DFT results

RbLi2Sc3O6 (space group P63/mmc), (0001) surface
functional: r2SCAN+rVV10
semilocal ionisation energy: 1.15 eV
semilocal electron affinity: -2.93 eV

Cs5RbPtTe2 (space group Pnma)
functional: r2SCAN+rVV10
volume: 45.4 Å³ per atom

Mn2Pt5Cu (space group Cmmm, No. 65)
functional: r2SCAN meta-GGA
volume: 14.5 Å³ per atom

In4GaAs5 (space group I-4m2)
functional: r2SCAN+rVV10
volume: 27.0 Å³ per atom

Rh2AlGe2 (space group P-3m1, No. 164)
functional: r2SCAN meta-GGA
bulk modulus: 159 GPa

ZnBeS2 (space group Pmn21, No. 31)
functional: HSE06 hybrid DFT
calculated least direct gap: 3.90 eV

MnFeAs2 (space group C2/m)
functional: r2SCAN meta-GGA
net moment: 1.47 μB per atom

cubic Na2WO4
functional: r2SCAN meta-GGA
energy of formation: -2.34 eV per atom
expt.: formation enthalpy = -1544.7 kJ/mol (single crystal, 298.15 K, solution calorimetry)

ordered ScTe0.75Se0.25 (space group Cmmm, No. 65)
functional: r2SCAN meta-GGA
volume: 24.2 Å³ per atom

BaSiP2 (space group C2/c, No. 15), light: sun, lifetime: 1, gap: HSE06, bands: semilocal
functional: AMSET (on r2SCAN's bands)
mobility of electrons in the cell: 31.1 cm²/(V s)
mobility of holes in the cell: 2.1 cm²/(V s)

V2MoC3 (space group C2/m, No. 12), H interstitial
functional: r2SCAN meta-GGA
binding energy of one added H atom: -1.49 eV
volume that one added H atom takes up: 3.9 Å³
change of the cell's net moment with one H atom added: 0.00 μB

Li2SrGeTe4 (100) surface (space group I-42m, No. 121)
functional: r2SCAN+rVV10
ionization potential: 5.87 eV